Computed values

[RPBE//rev-vdW-DF2] cleavage of chlorine from surface-bound NiCl₂, with NiCl and Cl both staying adsorbed, on NiAl(100) terminated by aluminum (remark: it probably has a faster way to split): barrier height from the adsorbed reactant to the transition state = 0.15 eV, energy of the activated complex relative to the reactant in the gas phase = -4.29 eV
[r2SCAN] copper [Fm3̄m], (111) cleavage with Ag replacing Cu atoms at the fracture plane, 18.09 Ag per nm² or 1 per primitive cell of the plane, neutral cell, cut between atomic planes 2.06 Å apart, with Ag in the crystal before cleaving: Ag Bader charge = -0.03 e, d_min(Ag-Ag) = 2.527 Å, sheet-normal dilatation = 0.61 Å
[r²SCAN+rVV10] amorphous Zn₂SiO₄ network, reaction Si-O + H2 → Si-H + H-O of one molecule with one Si-O bond, lowest found in a search over such bonds (remark: this method missed its lab check on reaction energies; a learned potential made the glass; the search is unsure in glasses with a metal; reducing the cations instead may be far more favourable): net reaction energy E_rxn (reference: molecule in vacuum and empty glass matrix, negative values favorable) = 0.22 eV
[PBEsol on HSE06 geometries] diamond cubic silicon, Se on a lattice site neighboring a F interstitial defect, charge 0, spin 1/2, about Cs symmetry, nucleus: Si with 3 Si at 2.34 to 2.35 Å and 1 Se at 2.42 Å, with the most spin, mean of 2 alike (remark: probably depends on the cell's size; sensitive to the k-mesh): Voronoi spin population of the atom = 0.051 electrons
[r²SCAN+rVV10 on r²SCAN geometries] hydroxylated monoclinic HfO₂(1̄11) surface (terminal OH 2.3 nm⁻², bridging OH 2.3 nm⁻²) after adding HF at 6.1 nm⁻², recoil ejection of H2O from the surface, kick along the outward normal to the group H2O as a whole, which has no covalent bonds to the surface and whose O is outermost, 1.31 nm² cell at 0 K (remark: not checked against measurements): energy to remove a neutral H₂O fragment to infinity without any relaxation = 1.01 eV
[HSE06 on r²SCAN+rVV10 geometries] polar o-ZrO₂ with 12.5% of the cations replaced by Ce, (001) film at 0% biaxial strain, one quasi-random Zr28Ce4O64 cell, uniform polarization reversal with the polar and spacer layers swapping roles (remark: not checked against measurements): barrier height for polarization switching = 25.0 meV per formula unit
[r2SCAN] amorphous Ga2O3, Ga atom (bonded to 5 O; 2.67 Å from the defect) at interstitial H (charge -1; as a hydroxyl; nearest metals Ga at 2.4 Å, Ga at 2.6 Å, Ga at 2.6 Å, Ga at 2.7 Å and Ga at 2.8 Å) (remark: not checked against measurements; a learned potential made the glass; metals trap two of the electrons; includes a lasting rearrangement of the glass; without the cell's charged background, about 0.2 eV higher per unit of positive charge; with the core hole its sign may differ): initial-state Ga 1s core-level binding energy shift relative to the Ga average in the defect-free film = 0.01 eV, initial-state Ga 1s core-level binding energy shift relative to the same atom in the defect-free structure = 0.14 eV
[r²SCAN+rVV10] OH-terminated α-Al₂O₃(0001) with 15.3 bridging OH nm⁻², band of the antisymmetric Si-C stretch of CH3 bonded to Si (one mode per cell) at the reacting site after the step O-H* + O-SiMe2(NMe2)* → (O)2SiMe2* + HNMe2 (earlier: SiMe2(NMe2)2 binds at O-H and loses NMe2 as HNMe2), 1.4 nm² cell (remark: not checked against measurements; the product may have lower forms): per-cell infrared absorption intensity for light polarized normal to the surface = 0.0 km/mol
[r²SCAN+rVV10] clean (101̄0) surface of wurtzite ZnO, surface Zn atom (bonded to 3 O, and to Cl of the adsorbate; level with the adsorbate-free surface's top heavy atom) beside reacted BCl3 (split into BCl2 (on O and Zn) and Cl (on Zn)), coverage 0.75 per nm² (remark: other products may be lower): shortest Zn–O bond length = 1.90 Å, longest Zn–O bond = 1.99 Å, length of the Zn-Cl bond to the adsorbed species = 2.40 Å
[LAK on r²SCAN geometries] amorphous In-Ga oxide (In:Ga = 3:1), O atom (bonded to 3 In and 1 Ga; 2.96 Å from the defect) at interstitial H (charge -1; as a hydroxyl; nearest metals Ga at 2.7 Å, Ga at 2.7 Å, In at 2.8 Å, In at 2.8 Å and Ga at 3.2 Å) (remark: such values missed their lab check; a learned potential made the glass; metals trap two of the electrons, and in HSE06 such forms are almost never as stable as charge +1; includes a lasting rearrangement of the glass; the sign means little, as η is near 1): ¹⁷O C_Q = -1.85 MHz
[PBEsol ΔSCF on r²SCAN geometries] hexagonal gallium(III) nitride, substitutional Ca on the Ga site neighboring a Li interstitial defect, charge 0, atom: Li with 3 N at 1.85 to 1.94 Å and 6 Ga at 2.26 to 2.44 Å, part of the defect (remark: such values missed their lab check, which had only other elements): ΔE_B(Li 1s) relative to Li_Ga (q = -2) = 2.87 eV
[r2SCAN] 4H-SiC [P63mc], Al on Si's site next to As on Si's site, 4H polytype, charge 0, on the Si site with 4 C at 1.89 to 1.90 Å and the Si site with 4 C at 1.88 to 1.89 Å: Bader partial charge q on one silicon atom lying 3.9 Å from the defect center = 2.75 e, average net Bader charge of 2 silicon atoms at a distance of 4.1 Å from the defect centre = 2.73 e, average net Bader charge of 2 silicon atoms at a distance of 4.4 Å from the defect centre = 2.75 e, Bader partial charge q on one carbon atom lying 4.5 Å from the defect center = -2.73 e